{"compound": "Ba2ZrTaO6", "space_group": "Fm-3m", "method": "RPA@r2SCAN", "formation energy [eV/atom]": -3.3}
{"compound": "MgScZn3", "space_group": "Cmcm, orthorhombic", "method": "HSE06", "remark": "doubtful: it includes the strain energy of another functional's geometry", "formation energy [eV/atom]": -0.3}
{"compound": "PbCdBr2I2", "space_group": "C2/m, monoclinic", "method": "HSE06+D3(BJ)", "remark": "doubtful: it includes the strain energy of another functional's geometry", "formation energy [eV/atom]": -1.1}
{"compound": "Y2Cu2GeSn", "space_group": "P3m1, trigonal", "method": "r2SCAN+SOC", "remark": "doubtful: it includes the strain energy of another functional's geometry", "formation energy [eV/atom]": -0.7}